- amorphous In-Ga-Zn oxide (In:Ga:Zn = 2:3:1), O atom (bonded to 1 In, 2 Ga and 1 Zn; 3.44 Å from the defect) at interstitial H (charge -1; as H on metal; nearest metals Zn at 1.6 Å, Ga at 1.7 Å, Ga at 3.2 Å, Ga at 3.5 Å and Zn at 3.6 Å): LAK on r2SCAN geometries (remark: such values missed their lab check; a learned potential made the glass; usually not the lowest form at this charge) NQCC C_Q for ¹⁷O 4.78 MHz
- amorphous Ga-Zn oxide (Ga:Zn = 1:2), O atom (bonded to 1 Ga and 2 Zn; 2.94 Å from the defect) at an O vacancy holding two H (charge +2; as one H on metal and a hydroxyl; the missing O was bonded to 1 Ga and 3 Zn; nearest metals Ga at 1.7 Å, Zn at 2.3 Å, Zn at 2.8 Å, Zn at 3.0 Å and Zn at 3.4 Å): r²SCAN (remark: such values missed their lab check; a learned potential made the glass) NQCC C_Q for ¹⁷O 4.58 MHz, η (EFG) 0.20
- non-crystalline In-Ga oxide of metal composition In:Ga = 1:2, O atom (bonded to 2 In and 2 Ga; 2.73 Å from the defect) at an O vacancy (charge +2; the missing O was bonded to 2 In and 1 Ga; nearest metals In at 2.2 Å, In at 2.3 Å, Ga at 2.8 Å, Ga at 3.3 Å and Ga at 3.5 Å): HSE06 on r2SCAN geometries (remark: such values missed their lab check; a learned potential made the glass; includes a lasting rearrangement of the glass; the sign means little, as η is near 1) NQCC C_Q for ¹⁷O 4.02 MHz
- In-Ga-Zn oxide (amorphous, 2:1:2 metal atomic ratio), O atom (bonded to 2 In and 1 Ga; 2.88 Å from the defect) at interstitial H (charge +1; as a hydroxyl; nearest metals Zn at 2.5 Å, Zn at 2.5 Å, Ga at 2.5 Å, In at 2.7 Å and In at 3.2 Å): LAK on r2SCAN geometries (remark: such values missed their lab check; a learned potential made the glass) NQCC C_Q for ¹⁷O 3.94 MHz
- non-crystalline In-Ga oxide of metal composition In:Ga = 2:1, O atom (bonded to 2 In and 1 Ga; 3.10 Å from the defect) at an O vacancy (charge 0; the missing O was bonded to 1 In and 2 Ga; nearest metals In at 1.5 Å, Ga at 1.9 Å, In at 3.2 Å, Ga at 3.2 Å and Ga at 3.4 Å): HSE06 on r2SCAN geometries (remark: such values missed their lab check; a learned potential made the glass; includes a lasting rearrangement of the glass) NQCC C_Q for ¹⁷O 4.35 MHz
- amorphous In-Zn oxide (In:Zn = 1:2), O atom (bonded to 2 In and 2 Zn; 2.47 Å from the defect) at interstitial H (charge -1; as H on metal; nearest metals Zn at 1.6 Å, In at 1.9 Å, Zn at 2.1 Å, Zn at 2.6 Å and Zn at 3.2 Å): HSE06 on r2SCAN geometries (remark: such values missed their lab check; a learned potential made the glass; usually not the lowest form at this charge; the sign means little, as η is near 1) NQCC C_Q for ¹⁷O -1.39 MHz
- amorphous-phase Ga2O3, O atom (of a hydroxyl; neighbours Ga at 1.91 Å (which has 4 O), Ga at 2.05 Å (6 O), Ga at 2.30 Å (6 O); H at 0.976 Å; 0.98 Å from the defect) at interstitial H (charge +1; as a hydroxyl; nearest metals Ga at 2.3 Å, Ga at 2.4 Å, Ga at 2.7 Å, Ga at 2.7 Å and Ga at 3.0 Å): LAK on r2SCAN geometries (remark: such values missed their lab check; a learned potential made the glass; the sign means little, as η is near 1) NQCC C_Q for ¹⁷O -6.04 MHz, η (EFG) 0.86
- In-Ga-Zn oxide (amorphous, 5:1:3 metal atomic ratio), O atom (bonded to 2 In and 2 Zn; 3.34 Å from the defect) at an O vacancy with one H 3.0 Å away (charge -1; as H on metal; the missing O was bonded to 1 Ga and 2 Zn; the metals nearest to the vacant site are Ga at 1.6 Å, Zn at 1.7 Å, Zn at 2.0 Å, Zn at 3.0 Å and Zn at 3.2 Å): r²SCAN (remark: such values missed their lab check; a learned potential made the glass; it may ionize in a larger cell; metals trap two of the electrons, and in HSE06 such forms are almost never as stable as charge +1; the sign means little, as η is near 1) NQCC C_Q for ¹⁷O 1.64 MHz, η (EFG) 0.99
- amorphous-phase InGaZnO4, O atom (neighbours Zn at 2.03 Å (which has 4 O), Zn at 2.14 Å (4 O), In at 2.16 Å (5 O), In at 2.18 Å (6 O); 2.6 Å from the defect) at an O vacancy holding one H (charge -1; as H on metal; the missing O was bonded to 3 In and 1 Zn; nearest metals In at 2.1 Å, In at 2.1 Å, In at 2.4 Å, Zn at 2.4 Å and Zn at 3.0 Å): r²SCAN (remark: such values missed their lab check; a learned potential made the glass; it may ionize in a larger cell; metals trap two of the electrons, and in HSE06 such forms are almost never as stable as charge +1) NQCC C_Q for ¹⁷O -3.37 MHz, η (EFG) 0.71
- In-Ga-Zn oxide (amorphous, 3:2:1 metal atomic ratio), O atom (bonded to 2 In and 2 Ga; 2.43 Å from the defect) at an O vacancy holding two H (charge +2; as one H on metal and a hydroxyl; the missing O was bonded to 2 In and 2 Ga; nearest metals Ga at 1.7 Å, In at 2.3 Å, In at 2.4 Å, Ga at 2.6 Å and In at 3.5 Å): HSE06 on r2SCAN geometries (remark: such values missed their lab check; a learned potential made the glass) NQCC C_Q for ¹⁷O -2.17 MHz
- amorphous In-Zn oxide (In:Zn = 1:5), O atom (bonded to 4 Zn; 3.49 Å from the defect) at an O vacancy (charge 0; the missing O was bonded to 1 In and 3 Zn; nearest metals Zn at 1.7 Å, In at 1.8 Å, Zn at 2.1 Å, Zn at 2.2 Å and Zn at 3.2 Å): HSE06 on r2SCAN geometries (remark: such values missed their lab check; a learned potential made the glass; includes a lasting rearrangement of the glass) NQCC C_Q for ¹⁷O 3.18 MHz
- non-crystalline In-Zn oxide of metal composition In:Zn = 2:1, O atom (bonded to 3 In and 1 Zn; 3.31 Å from the defect) at an O vacancy with one H 3.7 Å away (charge -1; as H on metal; the missing O was bonded to 1 In and 2 Zn; the metals nearest to the vacant site are Zn at 1.7 Å, In at 1.8 Å, Zn at 1.8 Å, Zn at 3.0 Å and In at 3.4 Å): r²SCAN (remark: such values missed their lab check; a learned potential made the glass; it may ionize in a larger cell; metals trap two of the electrons, and in HSE06 such forms are almost never as stable as charge +1) NQCC C_Q for ¹⁷O 3.17 MHz, η (EFG) 0.70
- amorphous In-Ga oxide (In:Ga = 1:1), O atom (bonded to 3 In and 1 Ga; to 2 In and 1 Ga without the defect; 3.65 Å from the defect) at an O vacancy (charge +2; the missing O was bonded to 3 In and 1 Ga; nearest metals In at 2.4 Å, In at 2.4 Å, Ga at 2.5 Å, In at 2.6 Å and Ga at 3.1 Å): r²SCAN (remark: such values missed their lab check; a learned potential made the glass; includes a lasting rearrangement of the glass) NQCC C_Q for ¹⁷O -2.23 MHz, η (EFG) 0.74
- In-Ga-Zn oxide (amorphous, 1:3:2 metal atomic ratio), O atom (bonded to 2 Ga and 1 Zn; 3.63 Å from the defect) at an O vacancy holding one H (charge -1; as H on metal; the missing O was bonded to 2 Ga and 1 Zn; nearest metals Ga at 1.5 Å, Ga at 1.6 Å, Zn at 2.0 Å, Ga at 3.5 Å and Zn at 3.5 Å): LAK on r2SCAN geometries (remark: such values missed their lab check; a learned potential made the glass; metals trap two of the electrons, and in HSE06 such forms are almost never as stable as charge +1) NQCC C_Q for ¹⁷O 5.36 MHz
- In-Ga-Zn oxide (amorphous, 1:4:1 metal atomic ratio), O atom (bonded to 1 In and 2 Ga at 1.86 to 2.18 Å), non-defective cell, melt-quench realization 3: r²SCAN (remark: such values missed their lab check; a learned potential made the glass) NQCC C_Q for ¹⁷O 4.56 MHz, η (EFG) 0.17
- non-crystalline In-Zn oxide of metal composition In:Zn = 1:3, O atom (bonded to 1 In and 3 Zn; 3.60 Å from the defect) at an O vacancy with one H 3.5 Å away (charge -1; as H on metal; the missing O was bonded to 1 In and 3 Zn; the metals nearest to the vacant site are Zn at 1.5 Å, Zn at 2.0 Å, Zn at 2.1 Å, In at 2.1 Å and In at 3.5 Å): r²SCAN (remark: such values missed their lab check; a learned potential made the glass; it may ionize in a larger cell; metals trap two of the electrons, and in HSE06 such forms are almost never as stable as charge +1) NQCC C_Q for ¹⁷O 2.23 MHz, η (EFG) 0.34
- amorphous In-Ga oxide (In:Ga = 3:1), O atom (bonded to 2 In and 1 Ga; 3.38 Å from the defect) at interstitial H (charge -1; as H on metal; nearest metals Ga at 1.6 Å, In at 2.4 Å, In at 3.1 Å, In at 3.3 Å and Ga at 3.6 Å): HSE06 on r2SCAN geometries (remark: such values missed their lab check; a learned potential made the glass; usually not the lowest form at this charge; includes a lasting rearrangement of the glass) NQCC C_Q for ¹⁷O 6.16 MHz
- In-Ga-Zn oxide (amorphous, 1:2:1 metal atomic ratio), O atom (neighbours Ga at 1.85 Å (which has 4 O), Ga at 2.08 Å (5 O), In at 2.12 Å (5 O); 2.16 Å from the defect) at an O vacancy (charge +2; the missing O was bonded to 1 In and 3 Ga; nearest metals In at 2.0 Å, Ga at 2.3 Å, Ga at 2.3 Å, Ga at 2.6 Å and Ga at 3.4 Å): r²SCAN (remark: such values missed their lab check; a learned potential made the glass; includes a lasting rearrangement of the glass) NQCC C_Q for ¹⁷O 4.54 MHz, η (EFG) 0.47
- non-crystalline In-Ga oxide of metal composition In:Ga = 1:5, O atom (bonded to 1 In and 2 Ga at 1.84 to 2.36 Å), non-defective cell, melt-quench realization 5: r²SCAN (remark: such values missed their lab check; a learned potential made the glass) NQCC C_Q for ¹⁷O 4.04 MHz, η (EFG) 0.87
- amorphous Ga-Zn oxide (Ga:Zn = 2:1), O atom (bonded to 3 Ga; 2.82 Å from the defect) at an O vacancy holding one H (charge -1; as H on metal; the missing O was bonded to 2 Ga and 1 Zn; nearest metals Ga at 1.6 Å, Zn at 1.8 Å, Ga at 3.1 Å, Zn at 3.4 Å and Ga at 3.5 Å): HSE06 on r2SCAN geometries (remark: such values missed their lab check; a learned potential made the glass; metals trap two of the electrons) NQCC C_Q for ¹⁷O 4.88 MHz
- amorphous In-Ga-Zn oxide (In:Ga:Zn = 3:1:1), O atom (bonded to 2 In and 1 Ga; 2.42 Å from the defect) at interstitial H (charge +1; as a hydroxyl; nearest metals Zn at 2.3 Å, In at 2.6 Å, In at 2.6 Å, In at 2.6 Å and In at 3.0 Å): r²SCAN (remark: such values missed their lab check; a learned potential made the glass; the structure isn't a minimum in HSE06; includes a lasting rearrangement of the glass; the sign means little, as η is near 1) NQCC C_Q for ¹⁷O 4.73 MHz, η (EFG) 0.93
- In-Ga-Zn oxide (amorphous, 5:1:6 metal atomic ratio), O atom (bonded to 1 Ga and 3 Zn; 2.65 Å from the defect) at an O vacancy with one H 2.7 Å away (charge -1; as H on metal; the missing O was bonded to 2 In and 2 Zn; the metals nearest to the vacant site are In at 1.7 Å, Zn at 1.9 Å, In at 2.0 Å, Zn at 2.7 Å and Ga at 3.6 Å): r²SCAN (remark: such values missed their lab check; a learned potential made the glass; it may ionize in a larger cell; metals trap two of the electrons, and in HSE06 such forms are almost never as stable as charge +1) NQCC C_Q for ¹⁷O -2.73 MHz, η (EFG) 0.47
- non-crystalline In-Zn oxide of metal composition In:Zn = 1:1, O atom (bonded to 4 In at 2.09 to 2.32 Å), non-defective cell, melt-quench realization 5: r²SCAN (remark: such values missed their lab check; a learned potential made the glass) NQCC C_Q for ¹⁷O 2.63 MHz, η (EFG) 0.79
- amorphous In-Ga-Zn oxide (In:Ga:Zn = 2:1:1), O atom (bonded to 2 Ga and 1 Zn; to 1 In, 2 Ga and 1 Zn without the defect; 2.65 Å from the defect) at interstitial H (charge -1; as a hydroxyl; nearest metals Ga at 2.4 Å, In at 2.5 Å, Ga at 2.7 Å, Zn at 2.7 Å and In at 2.7 Å): LAK on r2SCAN geometries (remark: such values missed their lab check; a learned potential made the glass; metals trap two of the electrons, and in HSE06 such forms are almost never as stable as charge +1; includes a lasting rearrangement of the glass) NQCC C_Q for ¹⁷O -3.05 MHz
- In-Ga-Zn oxide (amorphous, 10:1:1 metal atomic ratio), O atom (bonded to 2 In and 1 Ga at 1.89 to 2.19 Å), non-defective cell, melt-quench realization 5: r²SCAN (remark: such values missed their lab check; a learned potential made the glass) NQCC C_Q for ¹⁷O 4.97 MHz, η (EFG) 0.38
- In-Ga-Zn oxide (amorphous, 4:1:1 metal atomic ratio), O atom (bonded to 3 In and 1 Ga; 3.72 Å from the defect) at interstitial H (charge -1; as a hydroxyl; nearest metals In at 2.6 Å, In at 2.7 Å, In at 2.8 Å, Zn at 3.2 Å and In at 3.2 Å): LAK on r2SCAN geometries (remark: such values missed their lab check; a learned potential made the glass; it may ionize in a larger cell; metals trap two of the electrons, and in HSE06 such forms are almost never as stable as charge +1) NQCC C_Q for ¹⁷O 1.81 MHz
- non-crystalline In-Zn oxide of metal composition In:Zn = 5:1, O atom (bonded to 4 In; 3.49 Å from the defect) at interstitial H (charge +1; as a hydroxyl; nearest metals Zn at 2.5 Å, Zn at 2.5 Å, In at 2.7 Å, In at 2.7 Å and In at 2.8 Å): LAK on r2SCAN geometries (remark: such values missed their lab check; a learned potential made the glass) NQCC C_Q for ¹⁷O 2.06 MHz
- non-crystalline Ga-Zn oxide of metal composition Ga:Zn = 1:5, O atom (bonded to 1 Ga and 3 Zn; to 1 Ga and 2 Zn without the defect; 2.84 Å from the defect) at interstitial H (charge -1; as a hydroxyl; nearest metals Zn at 2.3 Å, Zn at 2.4 Å, Zn at 2.6 Å, Ga at 2.6 Å and Zn at 2.6 Å): LAK on r2SCAN geometries (remark: such values missed their lab check; a learned potential made the glass; metals trap two of the electrons, and in HSE06 such forms are almost never as stable as charge +1; includes a lasting rearrangement of the glass) NQCC C_Q for ¹⁷O 2.79 MHz
- non-crystalline Ga-Zn oxide of metal composition Ga:Zn = 5:1, O atom (bonded to 3 Ga; 3.41 Å from the defect) at an O vacancy (charge 0; the missing O was bonded to 3 Ga; nearest metals Ga at 1.5 Å, Ga at 1.7 Å, Ga at 2.4 Å, Ga at 3.1 Å and Ga at 3.4 Å): HSE06 on r2SCAN geometries (remark: such values missed their lab check; a learned potential made the glass) NQCC C_Q for ¹⁷O 4.99 MHz
- non-crystalline Ga-Zn oxide of metal composition Ga:Zn = 1:1, O atom (bonded to 2 Ga and 1 Zn; 3.24 Å from the defect) at interstitial H (charge +1; as a hydroxyl; nearest metals Ga at 2.4 Å, Ga at 2.5 Å, Ga at 2.6 Å, Zn at 2.9 Å and Zn at 3.1 Å): r²SCAN (remark: such values missed their lab check; a learned potential made the glass; includes a lasting rearrangement of the glass) NQCC C_Q for ¹⁷O 5.40 MHz, η (EFG) 0.44
- In-Ga-Zn oxide (amorphous, 2:1:3 metal atomic ratio), O atom (bonded to 2 In and 1 Zn; 3.38 Å from the defect) at an O vacancy (charge 0; the missing O was bonded to 2 In and 1 Zn; nearest metals In at 1.7 Å, In at 2.2 Å, Zn at 2.4 Å, In at 3.0 Å and In at 3.1 Å): LAK on r2SCAN geometries (remark: such values missed their lab check; a learned potential made the glass) NQCC C_Q for ¹⁷O 5.07 MHz
- In-Ga-Zn oxide (amorphous, 1:3:6 metal atomic ratio), O atom (bonded to 1 Ga and 3 Zn; 3.25 Å from the defect) at an O vacancy (charge 0; the missing O was bonded to 2 Ga and 2 Zn; nearest metals Ga at 1.5 Å, Zn at 1.6 Å, Zn at 2.3 Å, Ga at 2.7 Å and Ga at 3.5 Å): LAK on r2SCAN geometries (remark: such values missed their lab check; a learned potential made the glass) NQCC C_Q for ¹⁷O 3.78 MHz